First-principles data

PET-OMat-S (machine-learned potential) gives TaCo8 [I4/mmm] a modulus of rigidity (Hill average) of 85.21 GPa, a Young's modulus (Voigt–Reuss–Hill average) of 222.0 GPa, an elastic tensor component C11 of 319.4 GPa, an elastic tensor component C12 of 86.33 GPa, an elastic tensor component C13 of 154.0 GPa and an elastic tensor component C33 of 260.5 GPa.